{"formula": "Mg4Te3Se", "sg": "P-43m", "xc": "hybrid DFT (HSE06)", "remark": "doubtful: it includes the strain energy of another functional's geometry", "energy relative to the composition-weighted average of MgTe and MgSe in their F-43m forms [meV atom⁻¹]": 14.67}
{"formula": "Mg2TeSe", "sg": "P-4m2", "xc": "hybrid DFT (HSE06)", "remark": "doubtful: it includes the strain energy of another functional's geometry", "energy relative to the composition-weighted average of MgTe and MgSe in their F-43m forms [meV atom⁻¹]": 21.43}